DFT results

1. zinc-blende BP in F-43m, point defect Cr(i), neutral charge state: DFT (r2SCAN) nearest-neighbor Cr–B distance (4 B atoms) 2.03 Å, force constant k of the Cr–B stretch (4 nearest B atoms) 6.0 eV/Å², nearest-neighbor Cr–P distance (6 P atoms) 2.36 Å, force constant k of the Cr–P stretch (6 nearest P atoms) 7.3 eV/Å²